## orthorhombic BaGaPd2 (space group No. 59), point defect V_Pd⁰, 32-atom supercell, referenced to the pure elements
PET-OMat-S (machine-learned potential) results
formation energy E_f: 1.22 eV

## rhombohedral As3SbTe4Y8 (space group No. 166), point defect Sb_Y⁰ (next to 3 As and 3 Te), 32-atom supercell, referenced to the pure elements
LDA results
remark: doubtful: it includes the strain energy of another functional's geometry
formation energy E_f: 3.43 eV

## Ta5W4Pd (space group P4/mmm), neutral Ta-on-W antisite (8-fold site), 40-atom cell, from the pure elements
MS-B86bl results
remark: doubtful: it includes the strain energy of another functional's geometry
formation energy E_f: 0.10 eV

## trigonal HfPtS6Ti (space group No. 156), point defect S_Pt⁰, 36-atom supercell, referenced to the pure elements
r²SCAN+D3(BJ) results
formation energy E_f: 2.80 eV

## tetragonal Ge3La2SnZn4 (space group No. 115), point defect Sn_Ge⁰ (4-fold site), 30-atom supercell, referenced to the pure elements
r2SCAN results
formation energy E_f: 0.19 eV

## triclinic P2PtSc6Se3 (space group No. 2), point defect Pt_P⁰, 36-atom supercell, referenced to the pure elements
PBEsol results
formation energy E_f: 1.47 eV

## rock-salt ScN (space group Fm-3m), neutral C interstitial, 32-atom cell, N-rich
TPSS results
remark: doubtful: it includes the strain energy of another functional's geometry
formation energy E_f: 5.61 eV

## Y2ZnIn (space group Fm-3m), neutral Y vacancy, 32-atom cell, from the pure elements
r²SCAN+D3(BJ)-ATM+SOC results
formation energy E_f: 2.19 eV